Simulation summary

Within r2SCAN, Si64C (Cmm2) is found to have a volume of 20.0 Å³ per atom.
an AgCdCuSiTe4(001) slab (I-4) was studied in r2SCAN+rVV10, where its surface energy equals 0.53 J/m².
Cr7O48Sb8ScSr16 (I4/m) was studied in r2SCAN+U, where its density equals 5.98 g/cm³ and its energy above competing phases equals 2 meV/atom.
AlSn3Zr5 (P63/mcm) was studied in r2SCAN, where its formation energy equals -0.66 eV per atom.
Within r2SCAN, a F40In8Mg7Re(01-1) slab (P-1) is found to have a surface energy of 0.44 J/m².
Within r2SCAN, at 300 K with vibrations, N3Sc2Zr (Immm) is found to have a volume at 300 K with vibrations by r2SCAN of 11.69 Å³ per atom.
Within HSE06, Ag5Cl5Hg4P8 (C2/m) is found to have a theoretical band gap of 1.95 eV.
Within r2SCAN, an AuBaPtSn2(112) slab (P4/nmm) is found to have a surface energy of 0.74 J/m².